YbScRh2Te2 [P-4m2], (001) biaxial strain, ε = +1%; DFT (r2SCAN); average of the two in-plane principal stresses (tension taken as positive) 1.790 GPa
Pd5ZnBi [P4/mmm], (001) biaxial strain, ε = +2%; DFT (r2SCAN); average of the two in-plane principal stresses (tension taken as positive) 1.589 GPa
TaWMo4CuIr [Pmm2], +2% biaxial strain in the (010) plane; DFT (r2SCAN); average of the two in-plane principal stresses (tension taken as positive) 9.996 GPa
carbon disulphide [Cmce], (010) biaxial strain, ε = +1.5%; DFT (LDA) (remark: doubtful: it relaxed to a cell whose proportions differ from the given one's by over 8%); average of the two in-plane principal stresses (tension taken as positive) 0.179 GPa
MnFeRhGe [F-43m], (111) biaxial strain, ε = -2.4%; DFT (r2SCAN); average of the two in-plane principal stresses (tension taken as positive) -10.12 GPa
silicon dioxide [P21/c], (001) biaxial strain, ε = -3%; DFT (r2SCAN) (remark: doubtful); average of the two in-plane principal stresses (tension taken as positive) -1.527 GPa
MnPt2Al [Cmmm], +3% biaxial strain in the (010) plane, other dimensions held; rVV10 (remark: not the ground state); average of the two in-plane principal stresses (tension taken as positive) 9.075 GPa
HgPb3Se2Te2 [Cmmm], +2.4% biaxial strain in the (010) plane, other dimensions held; vdW-DF2; average of the two in-plane principal stresses (tension taken as positive) 1.954 GPa
OII-hafnia, (001) biaxial strain, ε = +3%; DFT (r2SCAN); average of the two in-plane principal stresses (tension taken as positive) 11.69 GPa
MoW3Te8 [Imm2], +2% biaxial (010) strain at constant perpendicular cell length; rev-vdW-DF2; average of the two in-plane principal stresses (tension taken as positive) 2.924 GPa
YFe2Ge2 [I4/mmm], (001) biaxial strain, ε = +2.25%; DFT-PBEsol (remark: doubtful); average of the two in-plane principal stresses (tension taken as positive) 3.085 GPa; spin polarization near EF -38.26 %
CaSb [P63/mmc], (0001) biaxial strain, ε = +4.5%; TPSSh; average of the two in-plane principal stresses (tension taken as positive) 3.312 GPa